{"formula": "Rh", "sg": "Fm-3m", "case": "randomly placed Mg atoms on Rh sites, 2.9 per 100 lattice sites", "xc": "DFT (PBEsol)", "typical spacing from one magnesium atom to the closest other magnesium atom [Å]": 4.17, "typical nearest-neighbor distance from Mg to Rh [Å]": 2.66, "typical spacing from one rhodium atom to the closest other rhodium atom [Å]": 2.65}